DFT results

reaction Mo(N(CH3)2)2* + H* → Mo(N(CH3)2)* + HN(CH3)2* on Mo(111) by rev-vdW-DF2 -> r(Mo···N) of the scissile bond in the transition structure 3.58 Å, forming N-H bond distance at the TS 1.44 Å, ν‡ (magnitude of the imaginary frequency, fixed slab) 1147 cm-1, net Bader charge of the adsorbate at the transition state -0.68 e, zero-point energy contribution to the forward activation barrier -0.07 eV
the reaction MoO2(NH3)Br2* → MoO2Br2* + NH3* on Mo/N-terminated β-Mo2N(001) by rev-vdW-DF2 -> r(Mo···N) of the scissile bond in the transition structure 3.62 Å, ν‡ (magnitude of the imaginary frequency, fixed slab) 58 cm-1, net Bader charge of the adsorbate at the transition state -1.49 e, zero-point energy contribution to the forward activation barrier -0.07 eV